Calculated properties

- TaMoC2 (space group #166): PBE density of states within about 0.2 eV of the Fermi level 0.449 states/eV per atom, mean Fermi velocity 5.627 10⁵ m/s
- Hf5Co4Ni (space group P4/mmm), +3% biaxial strain in the (001) plane, other dimensions held: PBE density of states within about 0.2 eV of the Fermi level 0.765 states/eV per atom, spin polarisation near the Fermi level 3.28 %, largest spin moment on one atom 1.154 μB
- Ti3Nb2N5 (space group #166), shear strain of +2.4% between the [11-20] and [0001] directions: PBEsol density of states within about 0.2 eV of the Fermi level 0.403 states/eV per atom
- HfMoN2 (space group #25): PBEsol density of states within about 0.2 eV of the Fermi level 0.085 states/eV per atom
- Y2BiO2 (space group #139): PBE (remark: doubtful) density of states within about 0.2 eV of the Fermi level 0.122 states/eV per atom
- ZrTi2N3 (space group #71), -2% [010] uniaxial strain: PBE density of states within about 0.2 eV of the Fermi level 0.417 states/eV per atom, energy relative to the unstrained cell 6.875 meV/atom, uniaxial stress, positive in tension -10.36 GPa
- bcc Ag: r2SCAN (remark: doubtful) density of states within about 0.2 eV of the Fermi level 0.272 states/eV per atom
- hcp K: PBEsol density of states within about 0.2 eV of the Fermi level 0.738 states/eV per atom, shear modulus (Hill average) 1.44 GPa, Young's modulus (Hill average) 3.82 GPa, elastic constant C11 6.20 GPa, elastic constant C12 3.57 GPa, elastic constant C13 1.70 GPa [experimental value: K (Im-3m): Young's modulus 3.5 GPa; K (bcc, Im-3m): shear modulus 1.3 GPa]